formula; system; theory; remark; segregation energy from the film's middle (negative if favorable) [eV per Zr]
free-standing rutile (P42/mnm) TiO2(110) slab with 6 cation layers; 2×1 cell, bare, doped with 1 Zr for Ti per 38 Å² cell, dopants in the second cation layer; one-shot HSE06 on r2SCAN+rVV10 orbitals and geometries; the same calculation in r2SCAN+rVV10 missed its lab check; -0.045